DFT results

[DFT-PBE] Al2SbAs [P-4m2]: V/N = 27 Å³ per atom